{"compound": "tetragonal SnTi₂Pb₃O₉", "space_group": "P4mm", "system": "neutral Sn-on-Pb antisite defect (8-fold site), 30-atom cell", "method": "DFT (PBEsol)", "mean radial shift ⟨Δr⟩ of the defect's first neighbours (negative if inward) [Å]": -0.020, "largest host-atom relaxation distance [Å]": 0.037}
{"compound": "SnGeHf2O6", "system": "Zr substituting for Hf in a sheet, 1 in 6", "method": "PBE0@PBE", "remark": "doubtful", "electron affinity χ [eV]": 2.0}
{"compound": "trigonal MoTaN₂", "space_group": "P-3m1", "system": "(10-10) surface plane, 5.0 Å film", "method": "DFT (PBE)", "electron work function [eV]": 4.6}
{"compound": "monoclinic WP₂ (tungsten diphosphide)", "space_group": "C2/m", "system": "(100) surface plane, 7.4 Å film", "method": "DFT (PBEsol)", "⟨dNN⟩ [Å]": 2.411, "film thickness (nucleus to nucleus) [Å]": 5.702, "minimum nearest-neighbour distance [Å]": 2.263}
{"compound": "Cu6TeS2Se3", "space_group": "P3m1", "method": "MACE-MPA-0 (machine-learned potential)", "remark": "doubtful: the cell and its end members may not have kept one structure", "E_mix (ref. Cu₂SSe and Cu₂TeSe, both P3m1) [meV atom⁻¹]": 13.49}
{"compound": "rock-salt potassium chloride", "method": "HSE06@PBE", "calculated band gap [eV]": 6.5, "experiment": "band gap = 8.68 eV (from Wannier series limit, n=1 and 2 lines, optical exciton series)"}
{"compound": "ordered Mg₀.₂₅Zn₀.₇₅O", "system": "(010) slab, about 8 Å thick ({110} on the underlying tetragonal axes), with Cu for the outermost Zn", "method": "DFT (PBE)", "remark": "doubtful", "density of states within about 0.2 eV of the Fermi energy [states/eV per atom]": 0.578, "spin polarization near the Fermi level [%]": -53.48}
{"compound": "face-centered cubic rhodium", "system": "(311) surface plane, 3.4 Å film", "method": "PET-OMAD-S (machine-learned potential)", "E_surf [J/m²]": 2.6}
{"compound": "rhombohedral Cu₃InO₂", "space_group": "R-3m", "method": "MACE-MPA-0 (machine-learned potential)", "remark": "without LO-TO splitting", "top zone-centre optical mode [cm⁻¹]": 610}
{"compound": "GeI₂ (germanium diiodide)", "system": "neutral missing I atom in a sheet, 36-atom cell", "method": "HSEsol", "IP [eV]": 5.0}
{"compound": "gamma-TiAl", "space_group": "P4/mmm", "system": "neutral Al vacancy, 32-atom cell, Ti-rich", "method": "r2SCAN+rVV10", "remark": "doubtful: it includes the strain energy of another functional's geometry", "defect formation enthalpy ΔHf [eV]": 2.2}
{"compound": "rhombohedral CrCdTe₂", "space_group": "R3m", "method": "MACE-MPA-0 (machine-learned potential)", "bulk modulus K [GPa]": 33}
{"compound": "hexagonal vanadium diboride", "system": "neutral missing vanadium atom, 24-atom cell, B-rich", "method": "PET-OMAD-S (machine-learned potential)", "defect formation enthalpy ΔHf [eV]": 0.4}
{"compound": "NiAs-type chromium monotelluride", "system": "(11-20) surface plane, 4.1 Å film", "method": "DFT (PBEsol)", "electron work function [eV]": 4.3}
{"compound": "monoclinic ordered Sn₀.₅Ge₀.₅Te", "space_group": "Cm", "system": "(010) surface plane, 6.5 Å film", "method": "rev-vdW-DF2", "electron affinity χ [eV]": 4.2}
{"compound": "NiAl (nickel monoaluminide)", "system": "(110) slab, about 14 Å thick, with Ti for the outermost Al", "method": "DFT (PBEsol)", "density of states within about 0.2 eV of the Fermi energy [states/eV per atom]": 0.556}
{"compound": "face-centered cubic lithium", "system": "(001) surface plane, 15.1 Å film", "method": "revPBE", "electron work function [eV]": 3.1, "experiment": "Li (phase not stated): work function = 2.9 eV (relatively uncertain value, field emission)"}
{"compound": "ordered TaSe₁.₅S₀.₅", "system": "nanosheet", "method": "PET-OMat-S (machine-learned potential)", "formation enthalpy [eV atom⁻¹]": -0.9}
{"compound": "orthorhombic ordered Si₀.₇₅Ge₀.₂₅O₂", "space_group": "Cmmm", "system": "neutral missing Si atom (site 1 of 2), 24-atom cell", "method": "DFT (r2SCAN)", "mean radial shift ⟨Δr⟩ of the defect's first neighbours (negative if inward) [Å]": 0.123, "largest host-atom relaxation distance [Å]": 0.166}
{"compound": "NiPd3Ge2Si2", "space_group": "Pm", "method": "DFT (PBEsol)", "density of states within about 0.4 eV of the Fermi energy [states/eV per atom]": 0.292, "E_mix (ref. Ni₂GeSi and Pd₂GeSi, both Pmc21) [meV atom⁻¹]": 19.36}
{"compound": "monoclinic ordered ZnSn₀.₅Ge₀.₅N₂", "space_group": "Pc", "method": "PW91", "remark": "doubtful: it includes the strain energy of another functional's geometry", "formation enthalpy [eV atom⁻¹]": -0.1}
{"compound": "K2PtCl6-type rubidium hexachlorotitanate", "system": "(111) surface plane, 5.9 Å film", "method": "DFT-LDA", "calculated band gap [eV]": 2.2}
{"compound": "BP", "space_group": "R-3m", "system": "(11-20) surface, 4.8 Å film", "method": "SevenNet-l3i5 (machine-learned potential)", "E_surf [J/m²]": 1.7}
{"compound": "tetragonal ordered Ge₀.₉Si₀.₁", "space_group": "I-4m2", "system": "In at the Si position, 1 in 5", "method": "DFT (PBEsol)", "lattice parameter along the a axis [Å]": 4.008, "cell parameter along the c axis [Å]": 28.32, "mean dopant–neighbour distance over the 4 closest atoms [Å]": 2.575, "ΔV/V (per-atom volumes) [%]": 1.201}